Calculated properties

CsCl-type HfIr by GGA-PBE → magnetic moment 0.00 μB per atom
orthorhombic MnMoCl₅ [C222₁] by r2SCAN+U+rVV10 → magnetic moment 0.00 μB per atom
cubic ScB₁₂ [Fm3̄m] by GGA-PBE → magnetic moment 0.00 μB per atom
triclinic BaBi₂F₈ [P1] by GGA-PBE → magnetic moment 0.00 μB per atom
rhombohedral RbTbTe₂ [R3̄m] by GGA-PBE (remark: 4f moments left out) → magnetic moment 0.00 μB per atom
orthorhombic LuCoNi₂B₂ [Cmmm] by r²SCAN → magnetic moment 0.00 μB per atom
tetragonal Fe(OH)Cl [I4̄] by r²SCAN → magnetic moment 0.00 μB per atom
tetragonal La₂CdGa₂ [P4/mbm] by r²SCAN → magnetic moment 0.00 μB per atom